Computed values

MgTlAsCl6 [P312] by rVV10+SOC -> elastic constant C13 17.71 GPa, elastic constant C33 19.01 GPa, elastic constant C44 10.59 GPa, Poisson's ratio from the Hill-averaged bulk and shear moduli 0.340, polycrystalline longitudinal sound velocity 3.124 km s⁻¹, isotropic aggregate VS 1.540 km s⁻¹
MgZn2F6 [P-31m] by DFT-PBEsol -> elastic constant C13 76.47 GPa, elastic constant C33 116.1 GPa, elastic constant C44 53.77 GPa, Poisson's ratio from the Hill-averaged bulk and shear moduli 0.317, polycrystalline longitudinal sound velocity 5.891 km s⁻¹, isotropic aggregate VS 3.048 km s⁻¹
Mg2SeTe [R-3m] by optB88-vdW -> elastic constant C13 30.13 GPa, elastic constant C33 105.5 GPa, elastic constant C44 39.91 GPa, Poisson's ratio from the Hill-averaged bulk and shear moduli 0.216, polycrystalline longitudinal sound velocity 4.917 km s⁻¹, isotropic aggregate VS 2.959 km s⁻¹
PdSnS2 [R-3m] by DFT-PBEsol -> elastic constant C13 78.92 GPa, elastic constant C33 118.5 GPa, elastic constant C44 44.11 GPa, isotropically averaged Drude plasma energy 6.141 eV, free-carrier plasma energy in the ab plane 6.122 eV, free-carrier plasma energy in the c direction 6.178 eV
WAl [P4/nmm] by DFT-r2SCAN -> elastic constant C13 137.7 GPa, elastic constant C33 317.2 GPa, elastic constant C44 150.2 GPa, Poisson's ratio from the Hill-averaged bulk and shear moduli 0.248, polycrystalline longitudinal sound velocity 5.620 km s⁻¹, isotropic aggregate VS 3.251 km s⁻¹
AlB4N5 [I-4] by GFN1-xTB (tight binding) -> elastic constant C13 186.5 GPa, elastic constant C33 534.1 GPa, elastic constant C44 261.2 GPa, Poisson's ratio from the Hill-averaged bulk and shear moduli 0.207, Vickers hardness (empirical model) 32.84 GPa, polycrystalline longitudinal sound velocity 13.19 km s⁻¹
LiTiNO [P-6m2] by DFT-PBEsol -> elastic constant C13 67.24 GPa, elastic constant C44 118.5 GPa, Poisson's ratio from the Hill-averaged bulk and shear moduli 0.326
Mg2AgGaSe4 [I-42m] by DFT-PBEsol -> elastic constant C13 45.88 GPa, elastic constant C33 62.53 GPa, elastic constant C44 21.83 GPa, Poisson's ratio from the Hill-averaged bulk and shear moduli 0.361, polycrystalline longitudinal sound velocity 4.085 km s⁻¹, isotropic aggregate VS 1.904 km s⁻¹
ScTlSnBr6 [P312] by DFT-PBEsol -> elastic constant C13 11.66 GPa, elastic constant C33 13.53 GPa, elastic constant C44 7.04 GPa, Poisson's ratio from the Hill-averaged bulk and shear moduli 0.362, polycrystalline longitudinal sound velocity 2.230 km s⁻¹, isotropic aggregate VS 1.036 km s⁻¹
WRu2Ni [P4/mmm] by DFT-HSE06 -> elastic constant C13 268.5 GPa, elastic constant C33 472.0 GPa, elastic constant C44 226.7 GPa, Poisson's ratio from the Hill-averaged bulk and shear moduli 0.272, polycrystalline longitudinal sound velocity 6.309 km s⁻¹, isotropic aggregate VS 3.533 km s⁻¹
CaPtCu2 [R3m] by DFT-PBEsol -> elastic constant C13 19.40 GPa, elastic constant C33 98.08 GPa, elastic constant C44 13.66 GPa, Poisson's ratio from the Hill-averaged bulk and shear moduli 0.300, polycrystalline longitudinal sound velocity 3.669 km s⁻¹, isotropic aggregate VS 1.961 km s⁻¹
WNiIrRh [I-4m2] by DFT-PBEsol -> elastic constant C13 259.4 GPa, elastic constant C33 481.2 GPa, elastic constant C44 181.3 GPa, Poisson's ratio from the Hill-averaged bulk and shear moduli 0.300, polycrystalline longitudinal sound velocity 5.593 km s⁻¹, isotropic aggregate VS 2.991 km s⁻¹
Fe2RuAl3 [P4/mmm] by DFT-PBEsol -> elastic constant C13 153.2 GPa, elastic constant C33 298.9 GPa, elastic constant C44 142.0 GPa, maximum spin magnetic moment on a single atom 0.781 Bohr magnetons, Poisson's ratio from the Hill-averaged bulk and shear moduli 0.259, polycrystalline longitudinal sound velocity 7.098 km s⁻¹
In6AlP5As2 [R3m] by DFT-PBEsol -> elastic constant C13 37.10 GPa, elastic constant C33 123.4 GPa, elastic constant C44 28.03 GPa, Poisson's ratio from the Hill-averaged bulk and shear moduli 0.290, Vickers hardness (empirical model) 4.849 GPa, polycrystalline longitudinal sound velocity 4.770 km s⁻¹
InGaAl2Sb4 [I-4] by DFT-PBEsol -> elastic constant C13 37.85 GPa, elastic constant C33 75.61 GPa, elastic constant C44 34.77 GPa, Poisson's ratio from the Hill-averaged bulk and shear moduli 0.271, Vickers hardness (empirical model) 4.101 GPa, polycrystalline longitudinal sound velocity 4.169 km s⁻¹
Ti2PtIn [P4/mmm] by DFT-PBEsol -> elastic constant C13 133.3 GPa, elastic constant C33 212.4 GPa, elastic constant C44 88.64 GPa, Poisson's ratio from the Hill-averaged bulk and shear moduli 0.353, polycrystalline longitudinal sound velocity 4.687 km s⁻¹, isotropic aggregate VS 2.236 km s⁻¹
LuPd2Ag [P4/mmm] by DFT-PBEsol -> elastic constant C13 117.8 GPa, elastic constant C33 197.8 GPa, elastic constant C44 65.71 GPa, Poisson's ratio from the Hill-averaged bulk and shear moduli 0.332, polycrystalline longitudinal sound velocity 4.149 km s⁻¹, isotropic aggregate VS 2.080 km s⁻¹
Ti3Cu2Al3 [P3m1] by DFT-PBEsol -> elastic constant C13 54.41 GPa, elastic constant C33 234.8 GPa, elastic constant C44 49.23 GPa, maximum spin magnetic moment on a single atom 0.562 Bohr magnetons, Poisson's ratio from the Hill-averaged bulk and shear moduli 0.298, polycrystalline longitudinal sound velocity 6.131 km s⁻¹
Ti2AlSi [P4/mmm] by N12 -> elastic constant C13 91.81 GPa, elastic constant C33 215.7 GPa, elastic constant C44 142.9 GPa, Poisson's ratio from the Hill-averaged bulk and shear moduli 0.219, polycrystalline longitudinal sound velocity 7.712 km s⁻¹, isotropic aggregate VS 4.625 km s⁻¹
Sr5EuMg2Ag4 [I4/mmm] by DFT-PBEsol -> elastic constant C13 23.23 GPa, elastic constant C33 34.56 GPa, elastic constant C44 19.44 GPa, maximum spin magnetic moment on a single atom 6.875 Bohr magnetons, Poisson's ratio from the Hill-averaged bulk and shear moduli 0.289, polycrystalline longitudinal sound velocity 3.100 km s⁻¹
TaNbCrRu [P4mm] by DFT-PBEsol -> elastic constant C13 157.6 GPa, elastic constant C33 445.1 GPa, elastic constant C44 69.48 GPa, Poisson's ratio from the Hill-averaged bulk and shear moduli 0.332, polycrystalline longitudinal sound velocity 5.638 km s⁻¹, isotropic aggregate VS 2.825 km s⁻¹
YCuOSe [P4/nmm] by DFT-PBEsol -> elastic constant C13 62.24 GPa, elastic constant C33 113.6 GPa, elastic constant C44 31.07 GPa, Poisson's ratio from the Hill-averaged bulk and shear moduli 0.305, polycrystalline longitudinal sound velocity 4.781 km s⁻¹, isotropic aggregate VS 2.530 km s⁻¹
CsRb2TeF [P4/mmm] by DFT-PBEsol -> elastic constant C13 8.24 GPa, elastic constant C33 43.04 GPa, elastic constant C44 8.38 GPa, Poisson's ratio from the Hill-averaged bulk and shear moduli 0.252, polycrystalline longitudinal sound velocity 2.852 km s⁻¹, isotropic aggregate VS 1.642 km s⁻¹
Ba3STe2 [P-3m1] by DFT-PBEsol -> elastic constant C13 27.16 GPa, elastic constant C33 53.46 GPa, elastic constant C44 29.63 GPa, Poisson's ratio from the Hill-averaged bulk and shear moduli 0.264, polycrystalline longitudinal sound velocity 3.525 km s⁻¹, isotropic aggregate VS 1.997 km s⁻¹
Mg2TaIn [P4/mmm] by DFT-HSE06 -> elastic constant C13 46.10 GPa, elastic constant C33 154.2 GPa, elastic constant C44 65.06 GPa, Poisson's ratio from the Hill-averaged bulk and shear moduli 0.222, polycrystalline longitudinal sound velocity 4.784 km s⁻¹, isotropic aggregate VS 2.860 km s⁻¹
PtZr2S3Se3 [P3m1] by HSE06+D3(BJ) -> elastic constant C13 18.11 GPa, elastic constant C33 55.39 GPa, elastic constant C44 23.04 GPa, Poisson's ratio from the Hill-averaged bulk and shear moduli 0.210
Na2CdTe2 [P3m1] by DFT-PBEsol -> elastic constant C13 13.95 GPa, elastic constant C33 27.98 GPa, elastic constant C44 10.21 GPa, Poisson's ratio from the Hill-averaged bulk and shear moduli 0.301, polycrystalline longitudinal sound velocity 2.844 km s⁻¹, isotropic aggregate VS 1.517 km s⁻¹
CdZn4STe4 [I-4] by DFT-PBEsol -> elastic constant C13 42.34 GPa, elastic constant C33 72.42 GPa, elastic constant C44 30.98 GPa, Poisson's ratio from the Hill-averaged bulk and shear moduli 0.307, polycrystalline longitudinal sound velocity 3.835 km s⁻¹, isotropic aggregate VS 2.022 km s⁻¹
CoAl3 [P4/mmm] by BEEF-vdW -> elastic constant C13 69.59 GPa, elastic constant C33 149.6 GPa, elastic constant C44 9.35 GPa, Poisson's ratio from the Hill-averaged bulk and shear moduli 0.373
SrIrO6I [P312] by DFT-PBEsol -> elastic constant C13 55.24 GPa, elastic constant C33 100.7 GPa, elastic constant C44 41.58 GPa, Poisson's ratio from the Hill-averaged bulk and shear moduli 0.299, polycrystalline longitudinal sound velocity 4.877 km s⁻¹, isotropic aggregate VS 2.612 km s⁻¹
RhPt2Sn [P4/mmm] by DFT-PBEsol -> elastic constant C13 176.9 GPa, elastic constant C33 336.5 GPa, elastic constant C44 104.6 GPa, Poisson's ratio from the Hill-averaged bulk and shear moduli 0.320, polycrystalline longitudinal sound velocity 4.706 km s⁻¹, isotropic aggregate VS 2.422 km s⁻¹
KBrCl2 [R-3m] by DFT (LDA) -> elastic constant C13 11.16 GPa, elastic constant C33 42.11 GPa, elastic constant C44 9.29 GPa, Poisson's ratio from the Hill-averaged bulk and shear moduli 0.353, polycrystalline longitudinal sound velocity 3.095 km s⁻¹, isotropic aggregate VS 1.475 km s⁻¹